AlInSe2 (space group No. 2) by DFT (r2SCAN) => volume 28.1 Å³ per atom
BiPbPtO6 (space group No. 149), (0001)-plane biaxial strain: -1.2% by SevenNet-0 (machine-learned potential) => lowest optical phonon at the zone centre (negative if imaginary) 59.38 cm⁻¹
HfSc2P2 (space group No. 71) by OFR2 => density of states within about 0.2 eV of the Fermi level 0.601 states/eV per atom
Cd3CaF8 (space group No. 221) by HISS+SOC => calculated band gap 6.92 eV
Zn2CdSTeSe (space group No. 5) by DFT (PBEsol) => mean electron effective mass 0.09 electron masses
CMn2 (space group P-3m1), on the lattice of CV2 by DFT (r2SCAN) => density of states within about 0.2 eV of the Fermi level 0.599 states/eV per atom, mean Fermi velocity 3.494 10⁵ m/s, spin polarisation near the Fermi level -36.60 %, largest spin moment on one atom 2.742 μB
SiGe (space group No. 115), +2% strain applied along the [100] axis by PBEsol on HSE06 bands + SOC (remark: doubtful) => electron mobility at 300 K (mean over directions) 944.6 cm²/(V s), electron mobility at 300 K (along the stress) 1616 cm²/(V s), electron mobility at 300 K (across the stress, on average) 608.9 cm²/(V s), hole mobility at 300 K (mean over directions) 2584 cm²/(V s), hole mobility at 300 K (along the stress) 983.6 cm²/(V s), hole mobility at 300 K (across the stress, on average) 3384 cm²/(V s)
In3PAsN (space group No. 44) by PET-MAD-S 1.6 (machine-learned potential) => shear modulus (Hill average) 33.58 GPa, Young's modulus (Hill average) 88.23 GPa, Poisson's ratio (Hill average) 0.314, Vickers hardness (empirical estimate) 5.070 GPa, longitudinal speed of sound in a polycrystal 4.668 km/s, transverse speed of sound in a polycrystal 2.432 km/s
TiVGe (space group P4/nmm) by DFT (PBEsol) => Drude plasma energy (mean over directions) 3.790 eV, Drude plasma energy (in the basal plane) 4.186 eV, Drude plasma energy (along c) 2.836 eV, resistivity times mean free path, ρλ (mean over directions) 13.59 10⁻¹⁶ Ω m², resistivity times mean free path, ρλ (in the basal plane) 11.69 10⁻¹⁶ Ω m², resistivity times mean free path, ρλ (along c) 20.14 10⁻¹⁶ Ω m²
Cd2MgSe3 (space group No. 186) by hybrid DFT (HSE06) (remark: doubtful: it includes the strain energy of another functional's geometry) => formation energy -0.97 eV per atom
AlPSiSe (space group No. 156), lattice fixed to that of AlAsSiSe by HSE06+D3(BJ) => calculated band gap 1.44 eV
AlInMgO4 (space group No. 160) by PET-MAD-S 1.6+D3(BJ) (machine-learned potential) => shear modulus (Hill average) 73.28 GPa, Young's modulus (Hill average) 192.9 GPa, elastic constant C11 271.2 GPa, elastic constant C12 141.3 GPa, elastic constant C13 115.8 GPa, elastic constant C33 284.6 GPa
BaTiF6 (space group R-3m), +1.2% uniaxial strain along [11-20] by hybrid DFT (HSE06) => calculated smallest direct gap 6.843 eV
YMoC2 (space group P63/mmc) by SG4 => formation energy -0.26 eV per atom
BeKAs (space group No. 187) by DFT (r2SCAN) => mean electron effective mass 0.49 electron masses
CdGeBr6 (space group No. 148), lattice fixed to that of CdSiBr6 by DFT (r2SCAN) (remark: doubtful) => mean electronic relative permittivity 5.612, long-wavelength refractive index (mean over directions) 2.369